## methyl-functionalized amorphous SiO2 (model of SiOCH) with 2.8 Si-CH3/nm² and 1.4 OH/nm², reaction [C2H3O2]* + Ru(acac)2(CO)2 → [C2H3O2]Ru(acac)2(CO)* + CO (Ru(acac)2(CO)2 = bis(acetylacetonato)dicarbonylruthenium) at a full inhibitor layer of acetic acid (bound by AcOH + OH* → C2H3O2* + H2O; 0.7 per nm²), A = 1.45 nm², P = 10 Pa
transition-state theory on rev-vdW-DF2//r²SCAN+rVV10 results
remark: not checked against measurements; crowded by its periodic images; one patch of a glass that a learned potential made; the slab may have a lower form; with estimated vibrations
common logarithm of the net per-site reaction rate in s⁻¹ at 150 °C, competition from other reactions ignored: -28.1
common logarithm of the net per-site reaction rate in s⁻¹ at 250 °C, competition from other reactions ignored: -23.4
common logarithm of the net per-site reaction rate in s⁻¹ at 350 °C, competition from other reactions ignored: -20.1

## pristine TiN(100), reaction [C5H4N]* + Mo(cht)(CO)3 → [C5H4N]Mo(cht)(CO)2* + CO (Mo(cht)(CO)3 = tricarbonyl(cycloheptatriene)molybdenum) at a full inhibitor layer of pyridine (bound by pyridine → C5H4N* + ½ H2; 4.5 per nm²), A = 1.78 nm², P = 10 Pa
transition-state theory on rev-vdW-DF2//r²SCAN+rVV10 results
remark: not checked against measurements; from a constrained structure, not a true saddle; its electronic state is in doubt; the final products' energy is unknown; with estimated vibrations
common logarithm of the net per-site reaction rate in s⁻¹ at 150 °C, competition from other reactions ignored: -66.9
common logarithm of the net per-site reaction rate in s⁻¹ at 250 °C, competition from other reactions ignored: -54.7
common logarithm of the net per-site reaction rate in s⁻¹ at 350 °C, competition from other reactions ignored: -46.4

## amorphous HfO2 with 6.7 OH per nm², carrying the product of Ru(tmm)(CO)3 → Ru(tmm)(CO)2* + CO, reaction Ru(tmm)(CO)2* + H2 → RuH(CO)2(tmm·H)* (and then RuC6H8O2 leaves to the gas), A = 1.19 nm², P = 10 Pa
transition-state theory on ωB97M-V//r²SCAN+rVV10 results
remark: not checked against measurements; an upper limit; one patch of a glass that a learned potential made
common logarithm of the net per-site reaction rate in s⁻¹ at 150 °C, competition from other reactions ignored: -3.3
common logarithm of the net per-site reaction rate in s⁻¹ at 250 °C, competition from other reactions ignored: -1.9
common logarithm of the net per-site reaction rate in s⁻¹ at 350 °C, competition from other reactions ignored: -0.9
common logarithm of the net per-site reaction rate in s⁻¹ at 450 °C, competition from other reactions ignored: -0.2

## amorphous WO3 with 4.1 OH per nm² (a model of tungsten's native oxide), carrying the product of O-H* + Mo(cht)(CO)3 → O-Mo(CO)3(cht·H)*, reaction Mo(CO)3(cht·H)* + H2 → MoH(CO)3* + cht·H2, A = 1.46 nm², P = 10 Pa
transition-state theory on optB88-vdW//r²SCAN+rVV10 results
remark: not checked against measurements; a higher saddle may lie on the way; one patch of a glass that a learned potential made; other bonds change too; the precursor's own reaction is doubtful
common logarithm of the net per-site reaction rate in s⁻¹ at 150 °C, competition from other reactions ignored: -11.6
common logarithm of the net per-site reaction rate in s⁻¹ at 250 °C, competition from other reactions ignored: -8.9
common logarithm of the net per-site reaction rate in s⁻¹ at 350 °C, competition from other reactions ignored: -7.1
common logarithm of the net per-site reaction rate in s⁻¹ at 450 °C, competition from other reactions ignored: -5.7

## bare noncrystalline Al2O3, reaction RuCp2 → Ru(C5H5)* + C5H5* (RuCp2 = bis(cyclopentadienyl)ruthenium), A = 1.11 nm², P = 10 Pa
transition-state theory on r²SCAN+rVV10 results
remark: this method missed its lab check on sticking probabilities; a lower path may exist; includes a rearrangement of the surface; one patch of a glass that a learned potential made; the product can fall back, so it assumes a further step that takes 1 s
common logarithm of the net per-site reaction rate in s⁻¹ at 150 °C, competition from other reactions ignored: -17.6
common logarithm of the net per-site reaction rate in s⁻¹ at 250 °C, competition from other reactions ignored: -16.3
common logarithm of the net per-site reaction rate in s⁻¹ at 350 °C, competition from other reactions ignored: -15.7
common logarithm of the net per-site reaction rate in s⁻¹ at 450 °C, competition from other reactions ignored: -15.3

## pristine Cu(111), reaction [C2H3O2]* + Ru(chd)(CO)3 → [C2H3O2]Ru(chd)(CO)2* + CO (Ru(chd)(CO)3 = tricarbonyl(1,3-cyclohexadiene)ruthenium) at a full inhibitor layer of acetic acid (bound by AcOH → C2H3O2* + ½ H2; 6.7 per nm²), A = 1.48 nm², P = 10 Pa
transition-state theory on rev-vdW-DF2//r²SCAN+rVV10 results
remark: not checked against measurements; an unconfirmed saddle; with estimated vibrations
common logarithm of the net per-site reaction rate in s⁻¹ at 150 °C, competition from other reactions ignored: -21.7
common logarithm of the net per-site reaction rate in s⁻¹ at 250 °C, competition from other reactions ignored: -17.6
common logarithm of the net per-site reaction rate in s⁻¹ at 350 °C, competition from other reactions ignored: -14.8

## pristine W(110), reaction HfCl4 → HfCl3* + Cl* at a full inhibitor layer of (tert-butyl)(dimethylamino)dimethylsilane (bound by SiMe2(tBu)(NMe2) → SiC8H20N* + ½ H2; 2.0 per nm²), less one molecule per cell,, A = 1.48 nm², P = 10 Pa
transition-state theory on r²SCAN+rVV10 results
remark: not checked against measurements; the product can fall back, so it assumes a further step that takes 1 s; with estimated vibrations
common logarithm of the net per-site reaction rate in s⁻¹ at 150 °C, competition from other reactions ignored: -4.0
common logarithm of the net per-site reaction rate in s⁻¹ at 250 °C, competition from other reactions ignored: -3.1
common logarithm of the net per-site reaction rate in s⁻¹ at 350 °C, competition from other reactions ignored: -2.5

## wurtzite CoO(0001) with 5.7 bridging OH per nm² (a model of cobalt's native oxide), reaction Ru(tmm)(CO)3 → Ru(tmm)(CO)2* + CO (Ru(tmm)(CO)3 = tricarbonyl(trimethylenemethane)ruthenium) at a full inhibitor layer of butanethiol (bound by BuSH + OH* → C4H9S* + H2O; 5.7 per nm²), less one molecule per cell,, 1.40 nm² cell, gas at 10 Pa
transition-state theory on r²SCAN+rVV10 results
remark: not checked against measurements; a higher saddle may lie on the way; other bonds change too; with estimated vibrations
common logarithm of the net per-site reaction rate in s⁻¹ at 150 °C, competition from other reactions ignored: -33.0
common logarithm of the net per-site reaction rate in s⁻¹ at 250 °C, competition from other reactions ignored: -26.8
common logarithm of the net per-site reaction rate in s⁻¹ at 350 °C, competition from other reactions ignored: -22.6

## bare Mo(110), reaction C2H5S* → C2H5* + S* at a full inhibitor layer of ethanethiol (bound by EtSH → C2H5S* + ½ H2; 5.9 per nm²), 1.54 nm² cell
transition-state theory on r²SCAN+rVV10 results
remark: this method missed its lab check on layers' densities and losses; the loss may only thin the layer; the product can fall back, so it assumes a further step that takes 1 s; the products may lie far above their lowest places; with estimated vibrations
common logarithm of the net per-site reaction rate in s⁻¹ at 150 °C, competition from other reactions ignored: -0.8
common logarithm of the net per-site reaction rate in s⁻¹ at 250 °C, competition from other reactions ignored: -0.7
common logarithm of the net per-site reaction rate in s⁻¹ at 350 °C, competition from other reactions ignored: -0.6
common logarithm of the net per-site reaction rate in s⁻¹ at 450 °C, competition from other reactions ignored: -0.6

## dimerized Si(100)-(2×1) slab bearing one NH2 per dimer along one side of the row and one H per dimer along the other, reaction [C4H9S]* + Ru(EtCp)2 → EtCp* + [C4H9S]Ru(EtCp) (Ru(EtCp)2 = bis(ethylcyclopentadienyl)ruthenium) at a full inhibitor layer of butanethiol (bound by BuSH + NH2* → C4H9S* + NH3; 3.4 per nm²), A = 1.18 nm², P = 10 Pa
transition-state theory on optB88-vdW//r²SCAN+rVV10 results
remark: not checked against measurements; from a constrained structure, not a true saddle; the final products' energy is unknown; with estimated vibrations
common logarithm of the net per-site reaction rate in s⁻¹ at 150 °C, competition from other reactions ignored: -51.4
common logarithm of the net per-site reaction rate in s⁻¹ at 250 °C, competition from other reactions ignored: -42.3
common logarithm of the net per-site reaction rate in s⁻¹ at 350 °C, competition from other reactions ignored: -36.0

## hexagonal La2O3(0001) surface with a hydroxyl density of 10.0 OH/nm², reaction MoF6 → MoF5* + F*, A = 1.20 nm², P = 10 Pa
transition-state theory on r²SCAN+rVV10 results
remark: this method missed its lab check on sticking probabilities; includes a surface proton's move; other bonds change too; the product can fall back, so it assumes a further step that takes 1 s; the slab has a lower form; the surface has many forms, and lower ones may exist
common logarithm of the net per-site reaction rate in s⁻¹ at 150 °C, competition from other reactions ignored: -0.3
common logarithm of the net per-site reaction rate in s⁻¹ at 250 °C, competition from other reactions ignored: 0.4
common logarithm of the net per-site reaction rate in s⁻¹ at 350 °C, competition from other reactions ignored: 0.9
common logarithm of the net per-site reaction rate in s⁻¹ at 450 °C, competition from other reactions ignored: 1.3

## Ge(100)-(2×1):H with one H per dimer atom, reaction Si2H6 → SiH3* + SiH3*, A = 1.28 nm², P = 10 Pa
transition-state theory on optB88-vdW//r²SCAN+rVV10 results
remark: r2SCAN+rVV10 missed its lab check on sticking probabilities; a lower path may exist; the product can fall back, so it assumes a further step that takes 1 s; with estimated vibrations
common logarithm of the net per-site reaction rate in s⁻¹ at 150 °C, competition from other reactions ignored: -23.7
common logarithm of the net per-site reaction rate in s⁻¹ at 250 °C, competition from other reactions ignored: -21.4
common logarithm of the net per-site reaction rate in s⁻¹ at 350 °C, competition from other reactions ignored: -19.8
common logarithm of the net per-site reaction rate in s⁻¹ at 450 °C, competition from other reactions ignored: -18.6